DFT results

RbSrAs in P4/nmm by r2SCAN+rVV10 → convex hull distance ΔE_hull 26 meV atom⁻¹, cohesive energy per atom 2.92 eV atom⁻¹, density ρ 3.54 g/cm³
Mg8Zn2Al in Immm by r²SCAN → Drude plasma frequency 5.85 eV, r.m.s. Fermi speed 9.20 ×10⁵ m/s, product of resistivity and mean free path 13.9 ×10⁻¹⁶ Ω m², ω_p,min 5.53 eV, highest plasma frequency ω_p in any direction 6.18 eV, product of bulk resistivity and mean free path (ρ_0λ) along the optimal axis 12.6 ×10⁻¹⁶ Ω m²
monoclinic Cs2SeSiTe2 in No. 12 by HSE → theoretical direct band gap 2.53 eV, theoretical band-gap energy (incl. SOC) 2.41 eV, theoretical smallest direct gap including spin–orbit coupling (SOC) 2.41 eV
rhombohedral O8PbRb2Se2 in No. 166 by r2SCAN shifted to the HSE06 gap + spin-orbit coupling → RI (long-wavelength limit) 1.80, ε_∞ 3.24, refractive index n (λ = 589 nm) 1.83, double refraction at long wavelengths 0.009, optical anisotropy Δn (589 nm) 0.007, Abbe no. 36
tetragonal intermetallic CoRuAl2 in No. 123 by r²SCAN → CIELAB lightness 75, a* coordinate in CIELAB color space -4, CIE 1976 b* coordinate 3, C* (CIELAB color) 5
rhombohedral lanthanum zinc ruthenium oxide (La2ZnRuO6) in No. 148 by r²SCAN → n(Ru 4d) per atom summed over filled states 5.9, centre of gravity of the occupied Ru 4d states with respect to the top of the valence band -3.87 eV, n(O 2p) per atom summed over filled states 4.9, centre of gravity of the occupied O 2p states with respect to the top of the valence band -3.99 eV
tetragonal strontium iridium tin germanide (Sr2Ir4Sn3Ge) in No. 115 by r²SCAN → average QTAIM charge of Sr 1.43 e, average QTAIM charge of Ir -1.19 e, average QTAIM charge of Sn 0.54 e, average QTAIM charge of Ge 0.25 e
triclinic K3Gd(C2O4)3·3H2O in No. 2 by r2SCAN+rVV10 → E_f -1.62 eV atom⁻¹
Ba2OsO6 in Fm-3m by HSE → theoretical direct band gap 2.28 eV, theoretical band-gap energy (incl. SOC) 2.20 eV, theoretical smallest direct gap including spin–orbit coupling (SOC) 2.25 eV
Ba4Zn2Ga3 in C2/m by r²SCAN → stiffness coefficient c46 -0.5 GPa
tetragonal lanthanum copper silver arsenide (La2Cu3AgAs4) in No. 115 by r²SCAN → reflectivity at 450 nm 52 %, reflectivity at 550 nm 50 %, reflectivity at 633 nm 51 %, reflectivity at 650 nm 50 %
monoclinic potassium iron hafnium sulfide (KFeHfS3) in No. 11 by r²SCAN → theoretical bandgap 0.39 eV
monoclinic CsN2NaO6 in No. 15 by r²SCAN → minimum N–O interatomic distance 1.25 Å, minimum Na–O interatomic distance 2.35 Å, minimum Cs–O interatomic distance 3.07 Å
rhombohedral intermetallic Ca8LaPt6 in No. 148 by r²SCAN → unscreened Drude ħω_p 2.64 eV, lowest of the three principal unscreened plasma energies 2.55 eV, energy of the lowest-lying plasmon 10.29 eV, −Re(ε)/Im(ε) at a wavelength of 633 nm 0.50, α_s (opaque sample) 46 %, visible light transmittance of a 10 nm film 53 %
rhombohedral B2BaO6Sn in No. 148 by r²SCAN → V_zz(B) 2.74 ×10²¹ V/m², quadrupole asymmetry parameter for boron 0.00, abs(C_Q) for B 2.69 MHz, max. NQR freq. (B) 1.35 MHz, V_zz(O) 7.90 ×10²¹ V/m², quadrupole asymmetry parameter for oxygen 0.96
triclinic As2Mg2O5 in No. 2 by r²SCAN → band gap pressure coefficient -53.1 meV/GPa, theoretical V(dE_g/dV) 2.58 eV, theoretical direct band gap deformation potential ∂E_g,dir/∂ln V 3.44 eV, bulk modulus of elasticity 48.7 GPa